Formula & Case & Functional & Remark & Result \\
\hline
reaction Ni(CH2CHCH2)(Cp)* → Ni(CH2CCH2)(Cp)* + H* on Si-terminated NiSi2(111) & - & RPBE//rev-vdW-DF2 & this method puts whole depositions too far uphill & reaction energy with each species adsorbed separately -0.15 eV \\
Ir(CH2CHCH2)(CH2CHCH)* → Ir(CH2CHCH2)* + CH2CHCH* on Ir(111) & - & optB88-vdW//rev-vdW-DF2 & this method puts whole depositions too far uphill & reaction energy with each species adsorbed separately 0.12 eV \\
bare Cu(111) & reaction HfCl4 → HfCl3* + Cl* at a full inhibitor layer of pyridine (bound by pyridine → C5H4N* + ½ H2; 4.7 per nm²), less one molecule per cell,, 1.48 nm² cell & optB88-vdW//r2SCAN+rVV10 & not checked against measurements; the inhibitors move aside, over an unknown barrier & energy of the adsorbed products relative to the separated reactants -0.57 eV \\
the reaction HCN* → CN* + H* on Ru(10-11) & - & r2SCAN+rVV10//rev-vdW-DF2 & not checked against measurements & reaction energy with each species adsorbed separately -0.49 eV \\